Computed values

| formula | space group | system | theory | remark | compressive load per unit instantaneous area at 12% axial shortening [GPa] | compressive load per unit instantaneous area at 12.9% axial shortening [GPa] | compressive load per unit instantaneous area at 14% axial shortening [GPa] | compressive load per unit instantaneous area at 16% axial shortening [GPa] |
|---|---|---|---|---|---|---|---|---|
| titanium aluminide (TiAl) | P4/mmm, #123 | L10 structure, in compression along [001], other stresses relaxed | RPBE | past the first instability in r2SCAN | 9.14 | 9.26 | 9.12 | 7.87 |